{"formula": "SnGe2(100)", "sg": "C2/m, No. 12", "case": "12.6 Å film, hydrogen-capped", "xc": "PBE+D3(BJ)", "ionization potential (IP) [eV]": 4.38}
{"formula": "rock-salt LiCl(001)", "sg": "Fm-3m, No. 225", "case": "7.6 Å film", "xc": "HSEsol", "ionization potential (IP) [eV]": 8.01}
{"formula": "ordered YSc0.5In0.5N2(110)", "sg": "P4mm, No. 99", "case": "9.5 Å film", "xc": "SCAN", "ionization potential (IP) [eV]": 3.60}
{"formula": "zircon-type LuVO4(110)", "case": "9.9 Å film", "xc": "PBEsol", "ionization potential (IP) [eV]": 7.71}